Computed values

Q: What does GGA-PBE give for cubic InN?
A: The maximum zone-centre vibrational frequency of the computational cell is 540.2 cm^-1.

Task: estimate the SevenNet-l3i5 (machine-learned potential) result for a NaCuSe(100) slab (space group No. 129) (6.0 Å film).
Answer: surface energy σ 0.28 J m⁻²

Q: What does r2SCAN meta-GGA give for Hf-site Ta (Ta_{Hf}) in Hf2SnGeO8 (space group No. 71) (1 in 6)?
A: The a is 6.245 Å, the lattice parameter b is 6.670 Å, the lattice parameter c is 6.679 Å, the mean dopant-site bond length (CN = 6) is 2.014 Å and the ΔV/V (per-atom volumes) is 0.104 %.

Q: What does GGA-PBE give for the (010) surface of Hf4CN (space group Cmmm) (15.1 Å film)?
A: The vacuum work function is 3.36 eV.

Q: What does GGA-PBE give for N-site C (C_{N}) in delta′-Ti2N (space group No. 141) (1 in 10)?
A: The a is 4.157 Å, the lattice parameter c is 8.887 Å, the mean dopant-site bond length (CN = 6) is 2.088 Å and the ΔV/V (per-atom volumes) is 0.594 %.

Q: What does revPBE give for the (010) surface of MoPt2-type VPt2 (space group Immm) (5.7 Å film)?
A: The density of states within about 0.2 eV of the Fermi energy is 1.466 states/eV per atom.

Task: estimate the HSE03 result for HfTiSi2O8 (space group No. 71).
Answer: computed energy gap 2.68 eV

Q: What does DFT-LDA give for a neutral Cu interstitial in wurtzite AlAs (space group P63mc) (36-atom cell, Al-rich) (remark: doubtful: it includes the strain energy of another functional's geometry)?
A: The formation energy is 1.78 eV.